Simulation summary

crystal	space group	system	functional	remark	surface energy [J/m²]
B2 NiMn(110)	Pm-3m	6.1 Å thin film	DFT-PBEsol	-	2.07
InGaSb₂(11-20)	P3m1	6.7 Å thin film	DFT-r2SCAN	doubtful: it includes the strain energy of another functional's geometry	0.42
Fe₂PtNi₉(0001)	P-3m1	6.2 Å thin film	DFT-PBE	-	2.09
HfTiSi₂(010)	P2₁/m	7.4 Å thin film	DFT-PBE	-	1.85